Simulation summary

(0001) trigonal BaMg$_{2}$P$_{2}$ surface (P$\bar{3}$m1, No. 164), Mg termination above P by r2SCAN+rVV10 => surface formation energy 0.9 J/m²
cubic Bi$_{4}$Cu$_{3}$La$_{3}$ (I$\bar{4}$3d, No. 220), hydrogen interstitial defect (H$_{i}$) by DD-RSH-CAM => charge-state transition level (0/1+) referenced to the VBM 0.30 eV, charge-state transition level (0/1+) under the CBM 0.00 eV
tetragonal SrHfO3 (I4/mcm), Al on Hf's site by hybrid DFT (HSE06) (remark: The perfect crystal gains by a distortion that a defect or a carrier set off in another calculation, so it is probably unstable at 0 K, and these numbers are for the undistorted form) => charge-state transition level (1-/1+) referenced to the VBM 1.07 eV, charge-state transition level (1-/1+) under the CBM 4.66 eV
antiperovskite Ca$_{3}$OSn (Pm$\bar{3}$m, No. 221), native tin interstitial (Sn$_{i}$) by DD-RSH-CAM => charge-state transition level (1-/0) referenced to the VBM 0.06 eV, charge-state transition level (1-/0) under the CBM 0.14 eV
filled beta-Mn-type Mo$_{3}$NPd$_{2}$, single aluminum impurity atom by DFT (r2SCAN) (remark: it replaces Pd) => dissolution enthalpy under solute-saturated conditions 0.55 eV, volume change 0.1 Å³ per solute atom
(010) beta-Mg$_{2}$O$_{4}$Si surface, a half-occupied layer of Mg termination above O, from the bulk band edges by DFT (r2SCAN) => electron affinity (EA) 0.3 eV
YSc5In6 (Immm), (123) surface, ending in YSc5In6 over YSc5In6 by DFT (r2SCAN) => vacuum work function 3.9 eV
(10$\bar{1}$) monoclinic SSe$_{5}$Sr$_{6}$ surface (C2/m, No. 12), SSe5Sr6 termination above SSe5Sr6 by r2SCAN+rVV10 => mean in-plane tensile surface stress 0.8 N/m
(110) cubic Cd$_{3}$MgS$_{4}$ surface (P$\bar{4}$3m, No. 215), Cd$_{2}$S$_{2}$ termination above MgCdS$_{2}$, from the bulk band edges by hybrid DFT (HSE06) => electron affinity (EA) 4.2 eV
rhombohedral Sb$_{3}$ScTe$_{6}$ (R$\bar{3}$m, No. 166), small electron polaron by r2SCAN+rVV10 (remark: no self-trapped carrier was found) => self-trapping energy E$_{ST}$ 0.00 eV
coesite (O$_{2}$Si) (C2/c, No. 15), native silicon interstitial (Si$_{i}$) by DD-RSH-CAM => charge-state transition level (3+/4+) referenced to the VBM 3.56 eV, charge-state transition level (3+/4+) under the CBM 6.95 eV, charge-state transition level (2+/3+) referenced to the VBM 3.69 eV, charge-state transition level (2+/3+) under the CBM 6.82 eV, charge-state transition level (1+/2+) referenced to the VBM 5.28 eV, charge-state transition level (1+/2+) under the CBM 5.23 eV
Pb2ZrTiO6 (P4mm), F on O's site, site 1b at 0.5 0.5 0.85, in the growth that favours it most by r2SCAN with HSE06 band edges (remark: further charges may be stable) => E$_{f}$(q = +1, E$_{F}$ = E$_{VBM}$) -1.95 eV, E$_{f}$(q = 0, E$_{F}$ = E$_{VBM}$) 0.82 eV
tetragonal KLiTe (P4/nmm, No. 129) by r2SCAN+rVV10 => Li–Te nearest-neighbor distance 2.85 angstrom, K–Li nearest-neighbor distance 3.51 angstrom
rhombohedral Bi$_{3}$SbTe$_{6}$ (R$\bar{3}$m, No. 166), iodine at the tellurium position (ITe), Wyckoff site 3a, x = 0, y = 0, z = 0 by r2SCAN+rVV10 with HSE06 band edges => charge-state transition level (0/1+) referenced to the VBM 0.71 eV, charge-state transition level (0/1+) under the CBM 0.00 eV
Ca5Au3 (I4/mcm), (101) surface, ending in half a plane of Ca over Ca and Au by DFT (r2SCAN) => surface formation energy 0.7 J/m²
monoclinic Ag$_{3}$AuBa$_{6}$ (P2$_{1}$/m, No. 11), neutral missing gold atom (VAu), Au-rich growth conditions by DFT (r2SCAN) => unrelaxed E$_{form}$ 1.74 eV, ΔM$_{tot}$ -0.6 Bohr magnetons
diamond-cubic Ge (Fd$\bar{3}$m, No. 227), sulfur at a substitutional site paired with an oxygen interstitial defect (S$_{Ge}$–O$_{i}$) by hybrid DFT (HSE06) (remark: at or just beyond a band edge in HSE06) => charge-state transition level (1-/0) referenced to the VBM 0.82 eV, charge-state transition level (1-/0) under the CBM -0.07 eV
rhombohedral BiSbTe$_{3}$ (R3m, No. 160), lead at the bismuth position (PbBi) by hybrid DFT (HSE06) => charge-state transition level (1-/0) referenced to the VBM 0.00 eV, charge-state transition level (1-/0) under the CBM 0.64 eV
monoclinic As$_{4}$Ba$_{2}$Sr$_{3}$ (P2$_{1}$/c, No. 14), self-trapped hole (STH) by r2SCAN+rVV10 => self-trapping energy E$_{ST}$ 0.06 eV, trap level above the valence band edge 0.34 eV, distortion energy E$_{dist}$ 0.28 eV
(10$\bar{1}$4) rhombohedral AsLaOZn surface (R$\bar{3}$m, No. 166), ZnO termination above LaAs, from the bulk band edges by DFT (r2SCAN) => electron affinity (EA) 2.6 eV
(401) monoclinic In$_{4}$SSe$_{5}$ surface (C2/m, No. 12), a half-occupied layer of Se$_{2}$S termination above In by r2SCAN+rVV10 => surface formation energy 0.4 J/m²
Bi3In5S12 (C2/m), Pr on Bi's site, site 4i at 0.32 0 0.77 by hybrid DFT (HSE06) (remark: 4f levels left out) => charge-state transition level (0/2+) referenced to the VBM 0.72 eV, charge-state transition level (0/2+) under the CBM 1.37 eV
monoclinic As$_{2}$Hf$_{2}$IrRh (Pm, No. 6), self-trapped hole (STH) by DFT (r2SCAN) (remark: no self-trapped carrier was found) => self-trapping energy E$_{ST}$ 0.00 eV
Gd2CBr (P63/mmc) by DFT (r2SCAN) => cell volume per atom 22 Å3/atom